Computed values

With vdW-DF2, we obtain for intermetallic W2Mo4RuAg (space group Pmmm, No. 47) (remark: doubtful: it includes the strain energy of another functional's geometry) a ΔE_f of 0.37 eV per atom.
With WC, we obtain for potassium lanthanum niobium oxide (KLa2NbO6) (space group C2/m, No. 12) (remark: doubtful: it includes the strain energy of another functional's geometry) a ΔE_f of -3.06 eV per atom.